First-principles data

[r²SCAN+rVV10] bare Al(111) surface, reaction Ti(NMe2)4 → Ti(NMe2)3* + NMe2* (dissociative adsorption), 1.10 nm² surface cell (remark: crowded by its periodic images; the saddle covers only part of the step; the saddle may be that of another motion): d(Ti–N) at the TS (bond cleaved) = 3.96 Å, lower bound on ν_imag at the transition state = 60 1/cm